{"formula": "CoGe2", "sg": "Fm-3m", "xc": "r2SCAN", "real part of the dielectric constant at a wavelength of 633 nm": 3.6, "imaginary part of the dielectric function at 633 nm": 15}
{"formula": "ZrZn2In", "sg": "P4/mmm", "xc": "r2SCAN", "real part of the dielectric constant at a wavelength of 633 nm": 10, "imaginary part of the dielectric function at 633 nm": 14}
{"formula": "Li2MgIn", "sg": "Fm-3m", "xc": "r2SCAN", "real part of the dielectric constant at a wavelength of 633 nm": 8.6, "imaginary part of the dielectric function at 633 nm": 26}
{"formula": "Zr5TiRh6", "sg": "C2/m", "xc": "r2SCAN", "real part of the dielectric constant at a wavelength of 633 nm": 4.4, "imaginary part of the dielectric function at 633 nm": 25}